First-principles data

HISS run on a Si vacancy near the interface of SiO2 on Si(111), 3.8 Å into the Si from interface 2, at a site bonded to 4 Si (remark: one site in one model; one charge is only metastable; a nearby site is lower; a lower state of another sort isn't counted; the same calculation in HSE06 missed its lab check) finished: transition level above valence band of Si (-1/-2) = 1.64 eV